the cyclic adsorbate C(CH3)(SiCl2)CHCHCHCH on the Si termination of HfSi(210) (lattice constants a > c > b) was studied in rev-vdW-DF2, where its C-Si bond length within the adsorbate equals 1.93 Å and its longest Si-Cl bond length within the adsorbate equals 2.37 Å.